Compound; Symmetry; Method; Birefringence δ; Refractive index n
lanthanum lutetium tungsten nitride LaLuW2N6; No. 7; r2SCAN, of the electrons alone, at long wavelengths; 0.435; 3.419